Computed values

At the r2SCAN on HSE06 geometries level, a magnesium-on-hafnium substitution complexed with the oxygen vacancy (Mg_Hf–V_O) in o-hafnium oxide (#29) (charge -1, spin 1/2, on the O site with 3 Hf at a mean 2.10 Å, about C1 symmetry, nucleus: O with 4 Hf at 2.06 to 2.25 Å, 5.46 Å from the atom with the most spin) (remark: the electron may be partly the host's own) shows an oxygen-17 quadrupole coupling constant (QCC) of -1.18 MHz and a spin density integrated over the atom's Voronoi cell of 0.012 electrons.